When SiH₄* on diamond(100)-2×1 with singly H-terminated dimer atoms (molecularly adsorbed at 0.99 per nm²) is calculated with r2SCAN+rVV10 (remark: not checked against measurements), the adsorption energy (negative if bound) is -0.17 eV.